- B1 magnesium oxide, titanium incorporated on the magnesium sublattice (TiMg), most stable geometry for each charge state: HSE06 (remark: the supercell may bias an open shell's anisotropy; not checked against measurements) one third of the trace of the isotropic elastic dipole tensor, Tr(P)/3, in the 0 charge state (positive if the defect expands the lattice) 3.9 eV
- cubic gallium arsenide, vacancy on the gallium sublattice (VGa), charge -3, atom: As with 3 Ga at 2.42 Å, 2.2 Å from the defect: HSE06 ΔSCF on r²SCAN geometries (remark: such values missed their lab check; one k-point can split like atoms by about 0.3 eV) change in arsenic 3d binding energy from its perfect-crystal value -1.34 eV